Computed values

compound; symmetry; case; method; remark; mean electronic dielectric constant ε∞; directionally averaged long-wavelength refractive index
CaBr2Cl2; P-1; -; r2SCAN meta-GGA; -; 3.637; 1.907
SrPdO3; P63mc; -; r²SCAN+D3(BJ); -; 5.334; 2.309
antifluorite Mg₂C; -; +2.25% biaxial strain in the (110) plane, other dimensions held; DFT (PBEsol); doubtful; 9.288; 3.048
SnCdMgS₃; P3m1, #156; -; DFT (PBEsol); doubtful; 11.18; 3.343